First-principles data

RPBE on r2SCAN+rVV10 geometries gives single Ca atom on S-deficient freestanding monolayer 1T-TiS2, with a closest pair of S atoms removed from the top and bottom surfaces (remark: the same calculation in r2SCAN+rVV10 missed its lab check; includes a lasting relaxation of the sheet; the empty opening is metastable) an E_ads at the most favorable site, referenced to the isolated atom, positive for binding of 3.74 eV and an energy relative to an adatom on the pristine sheet at its deepest site of 0.38 eV.
PBEsol ΔSCF on r2SCAN+rVV10 geometries predicts that an F atom (bonded to 3 La of the surface) of reacted HF (split into F (on La) and H (on O)) on pristine hexagonal La2O3(0001) (0.83 nm⁻² coverage) (remark: its lab check passed, but had no case like this; other products may be lower; a little less sure, as it converged slowly) has a F 1s BE (vs. E_vac of the adsorbate-free surface, one-point calibration to experiment) of 688.06 eV.
rev-vdW-DF2 predicts that the band of the umbrella of CH3 bonded to Al (one mode per cell) at the reacting site after the step AlMe2(OiPr) → AlMe(OiPr)* + Me* on bare Ru(0001) (1.0 nm² cell) (remark: such values missed their lab check in r2SCAN+rVV10; the product may have lower forms) has a harmonic frequency of 1153 cm⁻¹.
DD-RSH-CAM predicts that a Ru substitutional on Zr in O6 Pb2 Ti1 Zr1 (R3m, rhombohedral) (remark: less sure for a partly filled d or f shell; a charge may not be stable) has an ε(2+/4+) − E_v of 0.13 eV and an E_c − ε(2+/4+) of 4.29 eV.
harmonic transition-state theory on RPBE//rev-vdW-DF2 gives hydrogen transfer from adsorbed Ta(NH2)I3 to the N-terminated ε-TaN(10-11) surface to form adsorbed Ta(NH)I3 (remark: a pose with a barely broken bond is lower; the barrier may be far too high, as the path may not begin at the reactant's lowest pose; no saddle was found on the path; further bonds break past the saddle) a lg(k_rev/s⁻¹) at 300 °C, site-normalised, unit coverages of 3.6.
HISS predicts that a Si dangling bond (backed by three Si, a centre of the Pb family) near the interface of SiO2/Si(001) interface (model 3) (0.9 Å into the Si from interface 1, total charge 0, reaction: Si-H + HCl → Si-Cl + H2) (remark: one path at one site in one model; not checked against measurements) has an energy of the initial state with respect to a lone neutral passivated site and a free HCl molecule of 0.68 eV, an energy of the activated complex (ref. charge-neutral passivated site alone and free HCl) of 1.77 eV, an energy of the reaction end point, taking the isolated charge-neutral passivated site plus HCl(g) as zero of -0.06 eV and a ΔE of reaction, isolated reactants to isolated products of -0.40 eV.
r2SCAN with half a core hole gives an O atom (neighbours Ga at 1.87 Å (which has 4 O), Zn at 2.07 Å (5 O), In at 2.18 Å (5 O), In at 2.18 Å (6 O)) in amorphous oxide with a metal composition of In:Ga:Zn = 10:1:1 (defect-free, melt-quenched sample 5, broadened by 1 eV, energy scale aligned to the experimental peak of ZnO) (remark: such values missed their lab check; a learned potential made the glass) an O K-edge XANES onset energy at σ = 0.25 Mb of 532.49 eV, a spectral centroid E_c of the oxygen K-edge absorption in the range 528 to 548 eV of 538.92 eV, an O K-edge XAS peak position (1st of 3 peaks) of 535.8 eV, a hν at the 2nd of 3 O K-edge absorption maxima of 544.9 eV and an O K-edge absorption peak energy (3rd of 3 peaks) of 546.7 eV.
r²SCAN gives O2 Si1 (P4_12_12, tetragonal) (low-cristobalite structure, sheared along [100] on the (011) plane, other five stress components relaxed) (remark: past the first instability in r2SCAN) a frequency of the softest zone-centre optical mode under 49% shear strain (negative values denote imaginary modes) of 2.09 THz.
r²SCAN gives an ordered substitutional alloy with Ge occupying 1/32 of the Si sites in Si (Fd-3m, cubic) (I-43m Si31Ge simulation cell, zero net charge) (remark: good to about 1 Å³) a volume change per Ge atom relative to the pure host of 2.2 Å³.
r2SCAN+rVV10 predicts that the reaction Ta-N + H2S → Ta-SH + H-N of one molecule with one Ta-N bond in glassy Ta3N5 (single reaction site picked for a low TS: breaking bond 2.06 Å, first shell of attacked Ta 6 N, first shell of leaving N 3 Ta, angles to the bond at leaving atom 100° and 144°) (remark: this method missed its lab check on reaction energies; a learned potential made the glass; other bonds change too; the search is unsure in glasses with a metal; the molecule falls apart with no barrier; includes a lasting rearrangement of the glass; the search may have missed a lower form) has an E(product) − E(empty glass) − E(free molecule) of 0.55 eV.
HSE06 predicts that a Rh substitutional on Ti in antiferrodistortive SrTiO3 (M_tot = 2 μ_B at q = +1, M_tot = 1 μ_B at q = 0) (remark: depends on the cell's size; may include a distortion of the host itself) has a mass-weighted atomic displacement between the relaxed +1 and 0 charge states of 1.76 amu^½ Å and a maximum ionic displacement between the +1 and 0 charge states of 0.10 angstrom.
r²SCAN predicts that decohesion at a (10-10) layer of indium atoms substituting for gallium in Ga1 N1 (P6_3mc, hexagonal) (wurtzite, 1.51 In atoms/nm² (1 per 4 primitive surface cells), charge-neutral supercell, cleaved across an interlayer spacing of 1.84 Å, both faces terminated by Ga and N) (remark: on a k-mesh that may miss the band edges) has a computed E_g (rigid opening δ = 0.25 Å) of 2.03 eV, a computed E_g (rigid opening δ = 0.45 Å) of 1.84 eV, a computed E_g (rigid opening δ = 0.65 Å) of 1.63 eV, a computed E_g (rigid opening δ = 0.9 Å) of 1.37 eV, a computed E_g (rigid opening δ = 1.4 Å) of 0.96 eV and a computed E_g (rigid opening δ = 2.2 Å) of 0.67 eV.